[HISS] Pd2Cu13 [#2], (001) biaxial strain, ε = -1.5%: average DOS within approximately ±0.4 eV of the Fermi level = 0.230 states/eV per atom
[GGA-PBEsol] Zn6SSe2Te3 [#6], (001) biaxial strain, ε = -1.5%: harmonic mean of the directional hole effective masses = 0.211 m_0, E_strained − E_unstrained = 4.518 meV/atom, average in-plane stress (tensile positive) = -1.874 GPa
[DD-RSH-CAM] tetragonal cesium lead bromide, (001) biaxial strain, ε = +2.4%: theoretical bandgap = 3.38 eV
[r2SCAN+rVV10] As9Se4S2 [P-1]: average DOS within approximately ±0.4 eV of the Fermi level = 0.304 states/eV per atom
[HSE06+D3(BJ)] C4H10N2S4 [#14], shear strain of +4.5% between the [010] and [001] directions: theoretical bandgap = 1.30 eV
[PET-MAD-S 1.6 (machine-learned potential)] HfTi7S8 [#187]: mean atomic volume = 15.2 Å³ per atom
[LDA] FeCoAl2 [#123]: total magnetic moment per atom = 0.09 Bohr magnetons per atom
[GGA-PBEsol] ZrTi2Si2 [#127], -3% uniaxial deformation along [001]: theoretical bandgap = 0.00 eV
[r²SCAN] Ta3SnC4 [#6]: average distance from the Ta site to its first coordination shell = 2.172 Å
[GFN1-xTB (tight binding)] CoPtNi2Si4 [#6], +2% uniaxial deformation along [100] (remark: doubtful: it relaxed to a cell whose proportions differ from the given one's by over 8%): mean atomic volume = 14.0 Å³ per atom
[r2SCAN0] MgZnC [P42/mmc]: theoretical bandgap = 1.93 eV
[GGA-PBEsol] Ca2AuO2Cl [#166]: theoretical bandgap = 2.85 eV
[HSE06+D3] C2H5F6N2As [#14]: theoretical lowest direct bandgap = 7.659 eV
[HSE06+D3] C10H10O4Te2 [#2]: theoretical lowest direct bandgap = 3.716 eV, harmonic mean of the directional hole effective masses = 1.274 m_0
[GGA-PBEsol] Pd3Ag2Sb [#65] (remark: doubtful: it relaxed to a cell whose proportions differ from the given one's by over 8%): mean atomic volume = 16.2 Å³ per atom
[GGA-PBEsol] Pb2Cd2SnSe5 [#160]: unit-cell edge length a = 4.177 Å, unit cell dimension c = 101.3 Å, density = 7.505 g cm⁻³, mean nearest-neighbour distance = 2.907 Å